We ran DFT-PBEsol on Co2NiO4Pb (P2/m, #10) and found that its avg. NN distance at the Ni site (2 neighbors) is 1.999 angstrom.